Computed values

- AlMo<sub>3</sub> [Immm, orthorhombic]: PBEsol+DMFT highest long-lived on-site d-electron moment in the paramagnetic (PM) phase 0.172 μB, maximum instantaneous local moment of a d shell 1.753 μB, quasiparticle mass renormalization 1.137
- molybdenum ditelluride, nanosheet, biaxial strain ε<sub>∥</sub> = +1.6%: DFT (r2SCAN) DOS near E<sub>F</sub> (about ±0.2 eV) 0.141 states/eV per atom, strain energy E<sub>s</sub> 6.658 meV atom⁻¹, mean normal membrane stress (tension positive) 1.839 N/m